{"formula": "MnCu7", "sg": "C2/m", "xc": "r2SCAN", "V/N [Å^3/atom]": 12}